DFT results

Q: What does LDA give for wurtzite-structure Al0.75Sc0.25N with 6.25% anion-site occupancy by oxygen and 2.08% charge-compensating metal-site vacancies ((0001) film at -3% biaxial strain, one quasi-random Al35Sc12N45O3 cell) (remark: the same calculation in HSE06 missed its lab check)?
A: The computed band gap (counting any defect levels) is 3.3 eV.